| formula | case | functional | remark | result |
|---|---|---|---|---|
| hydroxylated α-cristobalite SiO2(101) (single silanols, 4.9 OH/nm²) | band of the torsion of OH bonded to Si (2 modes per cell) at the reacting site after the step O-SiH2I* + H2O → O-SiH2(OH)* + HI (earlier: SiH2I2 binds at O-H and loses I as HI), 1.6 nm² supercell | r2SCAN+rVV10 | such values missed their lab check in r2SCAN+rVV10; the product may have lower forms; less sure, as it couples to atoms that were held | intensity-weighted mean harmonic frequency 615 cm⁻¹; harmonic frequency with H replaced by D 455 cm⁻¹ |
| aqueous cleavage of the Si-O bond of Si(OH)3-OH by NH2OH (by its O) | microsolvated by 3 extra waters, 1 mol/L etchant, associative route | PBE0-D3(BJ)/SMD//B3LYP-D4 | this method missed its lab check | ΔG of the reactant complex vs. separated reactants (25 °C) 13.7 kJ mol⁻¹; activation free energy from the separated reactants to the first transition state (Si–O bond formation) at 25 °C 50.2 kJ mol⁻¹; free energy of intermediate 1 (adduct) at 25 °C with respect to the separated reactants 40.1 kJ mol⁻¹; Gibbs free energy of the second transition state (H transfer) relative to the separated reactants at 25 °C 70.5 kJ mol⁻¹; Gibbs free energy change from the separated reactants to the second intermediate, an adduct, at 25 °C 69.8 kJ mol⁻¹; ΔG of the product complex vs. separated reactants (25 °C) 24.6 kJ mol⁻¹ |